First-principles data

Formula, System, Theory, Remark, Result
aqueous [Pd(OH)4]²⁻ ion, "square planar, spin multiplicity 1", ωB97M-V/SMD//B3LYP-D4 with no outer waters, -, Wiberg index for the palladium–hydroxide bond 0.38
"monoclinic ZrO2, space group P21/c, with La on 3.12% and Ta on 3.12% of cation sites", "no applied stress, one SQS realization with cell contents Zr30LaTaO64", r2SCAN, not checked against measurements, mean high-frequency relative permittivity 4.87
"Sc- and Ta-codoped o-ZrO2 (Pca2₁), Sc at 6.25% and Ta at 6.25% of the cation sublattice", "no applied stress, one SQS realization with cell contents Zr28Sc2Ta2O64", LDA, not checked against measurements, a-axis lattice constant 5.200 Å; b-axis length 4.999 Å; c-axis length 5.018 Å
gas-phase reaction Cr(CO)5(NCMe) → Cr(CO)5 + MeCN, NCMe: acetonitrile, PBE0-D3(BJ), this method missed its lab check, "bond dissociation enthalpy, ΔH_298 129.4 kJ/mol; entropy of reaction at 298 K and 1 bar 158 J/(mol K)"